[RPBE//r2SCAN+rVV10] β-Si3N4(0001) surface with 6.0 NH2/nm² and 6.0 NH/nm², reaction N-SiH2(NHtBu)* + H → N-SiH2* + tBuNH2 (ligand's removal by a hydrogen atom; following N-H* + SiH2(NHtBu)2 → N-SiH2(NHtBu)* + tBuNH2; the grafted Si is bonded to one NH of the surface), computational cell spanning 1.50 nm^2 (remark: not checked against measurements; includes a rearrangement after desorption; the saddle covers only part of the step): overall barrier (largest rise from any state to a later one, desorption included) = 0.50 eV
[HSE06 on r2SCAN+rVV10 geometries] tetragonal (P42/nmc) ZrO2 with Si on 3.12% of the cation sites and Sn on 3.12% of the cation sites, stress-free, one quasi-random Zr30SiSnO64 cell (remark: not checked against measurements): highest filled level relative to the polar Pca21 phase's (aligned at the anions) = -0.12 eV, lowest empty level relative to the polar Pca21 phase's (aligned at the anions) = 0.13 eV
[HSE06 on r2SCAN geometries] amorphous 3:1:2 indium-gallium-zinc oxide, O atom (bonded to 4 In; 2.79 Å from the defect) at an O vacancy holding two H (charge 0; as two H on metals; the missing O was bonded to 4 In; nearest metals In at 2.1 Å, In at 2.2 Å, In at 2.5 Å, In at 2.5 Å and Ga at 3.6 Å) (remark: such values missed their lab check; a learned potential made the glass): quadrupole coupling C_Q of ¹⁷O = -1.79 MHz
[rev-vdW-DF2] conversion of adsorbed Hf(NH)Cl2 to adsorbed Hf(HCl)NCl on the Hf/N-terminated HfN(100) surface (remark: this method puts whole depositions too far uphill): reaction energy (each species adsorbed separately) = 2.92 eV